First-principles data

According to rev-vdW-DF2, the reaction AlH2(Cp)* → AlH2* + (Cp)* on Al-terminated D023-ZrAl3(110) (remark: this method puts whole depositions too far uphill) has a reaction energy with each species adsorbed separately of 0.41 eV.
At the r2SCAN+rVV10 level, the reaction O-H* + SbCl3 → O-SbCl2* + HCl (first ligand exchange) on hydroxyl-terminated α-Al2O3(0001), 15.3 bridging OH per nm² (surface cell area 1.37 nm²) (remark: not checked against measurements) shows an E_ads of the unreacted molecule (negative = bound) of -0.96 eV, an E(separated products) − E(separated reactants) of -0.18 eV, an overall reaction energy at the best site found, separated reactants to separated products of -0.45 eV, a reaction energy ΔE, separated reactants → adsorbed products (before desorption) of -0.61 eV and an energy cost of desorbing the gaseous product from the surface of 0.42 eV.
At the rev-vdW-DF2 level, solid Ti(C6H6NO)2(OiPr)2 (C6H6NO has SMILES Cc1cccc([O-])n1) (molecular crystal, space group P21/c, Z = 8 in the primitive cell) shows a crystal density of 1.293 g/cc and a lattice constant along the unique axis of 13.132 Å.
According to optB88-vdW//rev-vdW-DF2, SiCl4 adsorbed on a Ni/Si-terminated NiSi(111) slab already carrying 0.6 iPr-dad per nm² (1.54 nm² cell, iPr-dad: 1,4-diisopropyl-1,4-diazabutadiene) (remark: the same calculation in rev-vdW-DF2 missed its lab check on clean surfaces) has an E_ads (negative if bound) of -0.66 eV.
At the LC-ωPBE-D3(BJ)/SMD//B3LYP-D4 level, the aqueous oxidation of the Si-Si bond of Si(OH)3-SiH2BH3⁻ (a cluster model of boron-doped silicon) by H2O2 (single-step oxidation in 1 M etchant, 3 extra water molecules treated explicitly) (remark: this method missed its lab check) shows a free energy of activation ΔG_act (25 °C, max. rise from reactants or any prior minimum) of 142.0 kJ/mol and a base-10 logarithm of the per-bond Eyring rate in s⁻¹ at 25 °C and an etchant concentration of 1 mol L⁻¹ of -12.1.
According to DD-RSH-CAM, Ca on Al's site in AlSb [F-43m] has a d_min(Ca–Sb), q = +1 of 3.04 Å, a displacement of Ca from the lattice site in charge state +1 of 1.24 Å, a d_min(Ca–Sb), q = 0 of 2.94 Å, a displacement of Ca from the lattice site in charge state 0 of 0.88 Å, a d_min(Ca–Sb), q = -1 of 2.89 Å and a displacement of Ca from the lattice site in charge state -1 of 0.29 Å.
According to r²SCAN, an O atom (bonded to 3 Ga; 3.92 Å from the defect) at an O vacancy holding one H (charge -1; as H on metal; the missing O was bonded to 3 Ga and 1 Zn; nearest metals Ga at 1.6 Å, Ga at 1.7 Å, Ga at 2.3 Å, Zn at 2.6 Å and Ga at 3.4 Å) in gallium zinc oxide (amorphous, 5 Ga per 1 Zn) (remark: such values missed their lab check; a learned potential made the glass; metals trap two of the electrons) has a ¹⁷O NMR quadrupolar coupling parameter C_Q of 5.01 MHz and a quadrupolar asymmetry parameter η_Q of 0.29.
According to r2SCAN+rVV10, Re_6 on fully CH3-terminated Si(111) (one CH3 on each top Si atom) (most stable structure located, not reacted with the substrate) (remark: this method missed its lab check; rests on an intact structure that is metastable against reacting with the surface) has a per-atom dissociation energy of the supported cluster into isolated adatoms of 4.11 eV, a reaction energy for cluster(N) → cluster(N−1) + isolated adatom, all adsorbed of 7.38 eV, an E_4 + E_2 − E_N (adsorbed clusters, N the total number of atoms) of 8.94 eV and an E_3 + E_3 − E_N (adsorbed clusters, N the total number of atoms) of 10.30 eV.